Computed values

1. amorphous ternary oxide containing indium and zinc in a mole ratio of 1 to 5, nearest metal to an H on metal at an O vacancy holding one H (charge -1; with two electrons trapped on metals): HSE06 ΔSCF on r2SCAN geometries (remark: not checked against measurements; a learned potential made the glass; most sites may ionize in a larger cell; most sites are probably less stable than at charge +1) Zn 2p XPS BE shift variability between sites where the probed atom is Zn (1 SD, n = 4) 0.34 eV
2. amorphous mixed oxide of indium, gallium and zinc in the atomic proportions 3:1:1, random atom, defect-free: r2SCAN ΔSCF (remark: not checked against measurements; a learned potential made the glass) Zn 2p XPS BE shift variability between sites (1 SD, n = 8) 0.14 eV
3. amorphous In-Ga-Zn oxide (In:Ga:Zn = 4:2:3), nearest metal to an H on metal at an O vacancy holding one H (charge -1; with two electrons trapped on metals): r2SCAN ΔSCF (remark: not checked against measurements; a learned potential made the glass; most sites may ionize in a larger cell; most sites are probably less stable than at charge +1) Zn 2p XPS BE shift variability between sites where the probed atom is Zn (1 SD, n = 5) 0.20 eV
4. amorphous ternary oxide containing indium and zinc in a mole ratio of 1 to 3, metal atom (of those within 4 Å) whose 1s level changes most at an O vacancy (charge +2): HSE06 ΔSCF on r2SCAN geometries (remark: not checked against measurements; a learned potential made the glass; some sites include a lasting rearrangement of the glass) Zn 2p XPS BE shift variability between sites where the probed atom is Zn (1 SD, n = 15) 0.22 eV
5. InGaZnO4 (amorphous, low density, 5.24 g/cm³), metal atom (of those within 4 Å) whose 1s level changes most at an O vacancy (charge +2): LAK ΔSCF on r2SCAN geometries (remark: not checked against measurements; a learned potential made the glass; some sites aren't minima in HSE06; most sites include a lasting rearrangement of the glass) Zn 2p XPS BE shift variability between sites where the probed atom is Zn (1 SD, n = 20) 0.53 eV
6. amorphous ternary oxide containing gallium and zinc in a mole ratio of 1 to 1, nearest metal to an H on metal at interstitial H (charge -1): HSE06 ΔSCF on r2SCAN geometries (remark: not checked against measurements; a learned potential made the glass; some sites include a lasting rearrangement of the glass; most sites probably have a lower form) Zn 2p XPS BE shift variability between sites where the probed atom is Zn (1 SD, n = 6) 0.35 eV
7. amorphous mixed oxide of indium, gallium and zinc in the atomic proportions 1:1:2, metal with a share of the trapped electrons at interstitial H (charge -1; with two electrons trapped on metals): LAK ΔSCF on r2SCAN geometries (remark: not checked against measurements; a learned potential made the glass; some sites may ionize in a larger cell; some sites include a lasting rearrangement of the glass; most sites are probably less stable than at charge +1) Zn 2p XPS BE shift variability between sites where the probed atom is Zn (1 SD, n = 8) 0.21 eV
8. amorphous ternary oxide containing indium and zinc in a mole ratio of 1 to 1, metal with a share of the trapped electrons at interstitial H (charge -1; with two electrons trapped on metals): r2SCAN ΔSCF (remark: not checked against measurements; a learned potential made the glass; some sites may ionize in a larger cell; most sites include a lasting rearrangement of the glass; most sites are probably less stable than at charge +1) Zn 2p XPS BE shift variability between sites where the probed atom is Zn (1 SD, n = 6) 0.23 eV
9. amorphous ternary oxide containing gallium and zinc in a mole ratio of 1 to 5, nearest metal to an H on metal at an O vacancy holding one H (charge +1): HSE06 ΔSCF on r2SCAN geometries (remark: not checked against measurements; a learned potential made the glass; some sites include a lasting rearrangement of the glass) Zn 2p XPS BE shift variability between sites where the probed atom is Zn (1 SD, n = 4) 0.34 eV